DFT results

ZnO (P63mc) with P on 2.78% of the Zn sites (1.2×10²¹ cm⁻³), periodic array of neutral dopants, at the undoped r2SCAN lattice, site symmetry m, no spin-orbit coupling
functional: r2SCAN
remark: not checked against measurements; another form is close in energy, and other methods may prefer it
Fermi level position with respect to the conduction band edge (E$_{F}$ − E$_{c}$): 0.950 eV

iodine-doped 2H-MoSe$_{2}$ (P63/mmc) at a doping level of 6.7×10²⁰ atoms/cm³ (2.08% Se-site substitution), bulk layered crystal, periodic array of neutral dopants, at the undoped r2SCAN+rVV10 lattice, no spin-orbit coupling
functional: r2SCAN on r2SCAN+rVV10 geometries
remark: not checked against measurements
electron Fermi energy (E$_{F}$ − E$_{c}$) from the unperturbed host band structure at the same carrier concentration: 0.132 eV
DOS(E$_{F}$) of the pristine host under equivalent rigid-band electron doping: 8.1e+21 per eV per cm³

BAs (F-43m) with S on 1.56% of the As sites (5.7×10²⁰ cm⁻³), periodic array of neutral dopants, at the undoped r2SCAN lattice, no spin-orbit coupling
functional: r2SCAN
remark: not checked against measurements
penetration of the Fermi level into the conduction band of the impurity-free host with as many electrons in a uniform positive background: 0.199 eV

C-doped InN (P63mc, 1.39% of In sites substituted, 4.5×10²⁰ cm⁻³), periodic array of neutral dopants, at the undoped r2SCAN lattice, site symmetry m, no spin-orbit coupling
functional: TASK on r2SCAN geometries
remark: not checked against measurements
penetration of the Fermi level into the conduction band of the impurity-free host with as many electrons in a uniform positive background: 1.181 eV

R3m-phase InGaZnO$_{4}$ doped on the Zn site at La/(La + Zn) = 11.1 at.% (1.4×10²¹ La atoms/cm³), crystal with Ga and Zn in separate layers, periodic array of neutral dopants, at the undoped r2SCAN lattice, no spin-orbit coupling
functional: HSE06 on r2SCAN geometries
remark: not checked against measurements
Fermi level position with respect to the conduction band edge (E$_{F}$ − E$_{c}$): 1.336 eV

bulk BAs (F-43m) in which C substitutes for 6.25% of the B (N_C = 2.3×10²¹ cm⁻³), periodic array of neutral dopants, at the undoped r2SCAN lattice, no spin-orbit coupling
functional: r2SCAN
remark: not checked against measurements
electron Fermi energy (E$_{F}$ − E$_{c}$) from the unperturbed host band structure at the same carrier concentration: 0.440 eV
DOS(E$_{F}$) of the pristine host under equivalent rigid-band electron doping: 9.4e+21 per eV per cm³

wurtzite CdS (P63mc) with I on 1.39% of the S sites (2.8×10²⁰ cm⁻³), periodic array of neutral dopants, at the undoped r2SCAN+rVV10 lattice, no spin-orbit coupling
functional: TASK on r2SCAN geometries
remark: not checked against measurements
penetration of the Fermi level into the conduction band of the impurity-free host with as many electrons in a uniform positive background: 0.574 eV

α-Ga$_{2}$O$_{3}$ (R-3c) doped with Zr on 1.56% of the Ga sites (6.5×10²⁰ cm⁻³), periodic array of neutral dopants, at the undoped r2SCAN lattice, no spin-orbit coupling
functional: LAK on r2SCAN geometries
remark: not checked against measurements
Fermi level position with respect to the conduction band edge (E$_{F}$ − E$_{c}$): 0.848 eV

cubic SrTiO3 (Pm-3m) with Cl on 4.17% of the O sites (2.1×10²¹ cm⁻³), periodic array of neutral dopants, at the undoped r2SCAN lattice, no spin-orbit coupling
functional: TASK on r2SCAN geometries
remark: not checked against measurements; forms that distort the whole host were lower
electron Fermi energy (E$_{F}$ − E$_{c}$) from the unperturbed host band structure at the same carrier concentration: 0.203 eV
DOS(E$_{F}$) of the pristine host under equivalent rigid-band electron doping: 1.7e+22 per eV per cm³

Pmc21 MgZnO$_{2}$ doped with 2.6×10^21 cm^-3 Cl on O sites (6.25% substitution), ordered alloy, periodic array of neutral dopants, site beside 2 Mg and 2 Zn, at the undoped r2SCAN lattice, site symmetry m, no spin-orbit coupling
functional: LAK on r2SCAN geometries
remark: not checked against measurements; another form is close in energy, and other methods may prefer it
penetration of the Fermi level into the conduction band of the impurity-free host with as many electrons in a uniform positive background: 1.561 eV

Y_Sr-doped cubic SrTiO$_{3}$ (Pm-3m) at 6.25% Sr-site occupancy (1.0×10^21 cm^-3), periodic array of neutral dopants, at the undoped r2SCAN lattice, no spin-orbit coupling
functional: TASK on r2SCAN geometries
remark: not checked against measurements; forms that distort the whole host were lower
electron Fermi energy (E$_{F}$ − E$_{c}$) from the unperturbed host band structure at the same carrier concentration: 0.137 eV
DOS(E$_{F}$) of the pristine host under equivalent rigid-band electron doping: 1.5e+22 per eV per cm³

Te-doped GaAlAs$_{2}$ (P-4m2, 1.56% of As sites substituted, 3.4×10²⁰ cm⁻³), ordered alloy, periodic array of neutral dopants, at the undoped r2SCAN lattice, no spin-orbit coupling
functional: r2SCAN
remark: not checked against measurements; the sampled k-points may miss some valleys
Fermi level position with respect to the conduction band edge (E$_{F}$ − E$_{c}$): 0.349 eV